{"compound": "Cd2ZnTe3", "space_group": "Cc", "method": "r²SCAN+rVV10", "percentage of total facet area from the dominant form in the equilibrium morphology [%]": 33, "ECS sphericity": 0.90}
{"compound": "Cu8Ga7MoO16", "space_group": "#1", "method": "r2SCAN meta-GGA", "remark": "the magnetic order is undecided", "net magnetic moment μ [μB/atom]": 0.07}